Simulation summary

Task: estimate the HSE06+D3(BJ) result for Zr2SSeTe2 [P3m1] (-1% uniaxial deformation along [11-20]).
Answer: density of states within about 0.2 eV of the Fermi level 0.128 states/eV per atom, energy relative to the unstrained cell 0.765 meV/atom and uniaxial stress, positive in tension -0.943 GPa

Q: What does v2-sregTM give for ZnSnAs2 [R3m]?
A: The density of states within about 0.2 eV of the Fermi level is 0.043 states/eV per atom.